Simulation summary

intermetallic ScTiRu2 (P4/mmm, tetragonal), (2 1 0) face; DFT (PBEsol); γ_surf 2.6 J/m2
zinc selenide ZnSe; HSE06 hybrid DFT; computed smallest valence-to-conduction band separation at the same k-point 2.42 eV; vs experiment: band gap 2.58 eV (sphalerite, at Γ)
La3Ni2C2 (I-4m2); r2SCAN meta-GGA; crystallographic density D_x 6.17 g/cm³; cohesive energy 5.47 eV per atom; density of states at the Fermi energy 0.667 per eV per atom
calcium tantalum nitride CaTaN2 (R-3m, rhombohedral); r2SCAN meta-GGA; r2SCAN resistivity of a square wire of width 8 nm at 300 K 63.7 μΩ cm
intermetallic K2Pd (I4/mmm, tetragonal); Boltzmann transport in two models of scattering (r²SCAN's bands fitted to HSE06's, with spin-orbit coupling); two-signed S(600 K) 13 uV/K
scandium zirconium niobium nitride Sc4Zr3NbN8 (I4/mmm, tetragonal); linear response in r²SCAN; electron-phonon mass enhancement parameter λ 0.52
sodium silver aluminum oxide NaAgAl2O4 (P21, monoclinic); HSE06 hybrid DFT; computed band gap 3.2 eV
Se6S2 (Fddd, orthorhombic); r2SCAN meta-GGA; shear elastic modulus 3 GPa; Young's modulus 8 GPa
magnesium vanadium oxide MgVO2 (P4/mmm, tetragonal); r²SCAN+U; enthalpy of formation -2.6 eV per atom
C15 LaMg2, (3 3 1) face; r2SCAN meta-GGA; vacuum work function 3.2 eV
silver zinc gallium sulfide AgZnGaS3 (Cm, monoclinic); AMSET without the carriers' screening of phonons (r²SCAN's bands fitted to HSE06's, with spin-orbit coupling); relative contribution of polar optical phonons to hole scattering in the pure crystal at 600 K 93 %; ratio of the maximum p-type power factor along the best axis to the worst-axis power factor at the same carrier concentration (AMSET, 600 K) 73.3; AMSET best-axis power factor S²σ at optimal hole doping at 600 K 18.9 μW/(cm K²); hole conductivity σ_p from AMSET (10¹⁹ holes/cm³, 600 K) 9 S/cm; AMSET-calculated mobility at 600 K for a hole concentration of 10¹⁹ cm⁻³ 5 cm2/V·s
CsCuSeS3 (P213); r²SCAN+rVV10; enthalpy of formation -0.5 eV per atom
lithium yttrium iron hydride LiYFeH6 (F-43m, cubic); r2SCAN meta-GGA; magnetization M 0.0 μB/atom
copper indium oxide Cu2In2O5 (Pna21, orthorhombic); Meep, on r²SCAN+U with the gap of HSE06; extinction ratio of the wire-grid polariser at a wavelength of 365 nm 2.1 dB; WGP transmission T (λ = 365 nm) 92 %
Fe2Pd (I4/mmm), (105) surface; r2SCAN meta-GGA; γ_surf 1.9 J/m2
potassium copper oxide K2Cu4O3 (I-4m2, tetragonal); HSEsol; computed smallest valence-to-conduction band separation at the same k-point 2.65 eV; crystallographic density D_x 3.94 g/cm³; ΔE vs. competing phases 49 meV atom⁻¹